{"compound": "MgZnS2", "space_group": "Cm, No. 8", "method": "r²SCAN", "shear modulus (Hill average) [GPa]": 26.85, "Young's modulus (Hill average) [GPa]": 71.27, "Poisson's ratio (Hill average)": 0.327, "longitudinal speed of sound in a polycrystal [km/s]": 5.869, "transverse speed of sound in a polycrystal [km/s]": 2.973, "elastic Debye temperature [K]": 359.5}